Calculated properties

With DFT (LDA), we obtain for orthorhombic NiCaOS (Cmc21, No. 36) a DOS within ~0.4 eV of EF of 0.871 states/eV per atom. With PET-OMat-S (machine-learned potential), we obtain for V2In2C (P63/mmc) a lowest optical-branch frequency at the BZ center (negative for an imaginary mode) of 49.01 cm^-1.